Calculated properties

HSE06//r2SCAN+rVV10 run on Si0.5Ge0.5(100)-(2×1):H surface (one H on each dimer atom) with 6.5 O per nm² then adsorbed, reaction H2O(g) → O(surface) + H2(g), 1.23 nm² supercell (remark: r2SCAN+rVV10 missed its lab check on metals; a rebuilt layer, which a real surface needn't reach; one random arrangement of the alloy) finished: mean differential reaction energy over the range from zero to this coverage = -1.14 eV
PBEsol run on hydroxylated (101) face of α-cristobalite SiO2 with 4.9 OH nm⁻² present as single silanols, band of the O-C stretch of CH bonded to two C and O (mixed with the Si-O stretch of OH bonded to Si; the lower in wavenumber of 2 such; one mode per cell) at the reacting site after the step O-SiMe3* + [AlMe2(OiPr)]2 → O-Al2Me3(OiPr)2* + SiMe4 (earlier: SiMe3(NMe2) binds at O-H and loses NMe2 as HNMe2), 1.6 nm² surface cell (remark: the product may have lower forms) finished: avg. bond length (stretching bonds) = 1.448 Å
optB88-vdW//rev-vdW-DF2 run on Si3H8 adsorbed on Si-terminated Mo3Si(110) precovered with 14.8 F per nm², 1.35 nm² cell (remark: the same calculation in rev-vdW-DF2 missed its lab check on clean surfaces; the surface itself rearranges; the layer rearranges into a lower form than its reference; it may split as it lands; may include a further rebuilding of the surface) finished: adsorption energy E_ads (negative = bound) = -0.58 eV
G0W0@ωB97X-D3(BJ)//ωB97X-D3(BJ) run on gaseous Ni(MeCp)F, name: fluoro(methylcyclopentadienyl)nickel (remark: not checked against measurements) finished: vertical ionization energy from occupied level 1 (counted from the HOMO, degenerate levels as one) = 8.6 eV, vertical ionization energy from occupied level 2 (counted from the HOMO, degenerate levels as one) = 8.8 eV, vertical ionization energy from occupied level 3 (counted from the HOMO, degenerate levels as one) = 9.6 eV, vertical ionization energy from occupied level 4 (counted from the HOMO, degenerate levels as one) = 9.8 eV, vertical ionization energy from occupied level 5 (counted from the HOMO, degenerate levels as one) = 10.2 eV, vertical ionization energy from occupied level 6 (counted from the HOMO, degenerate levels as one) = 10.3 eV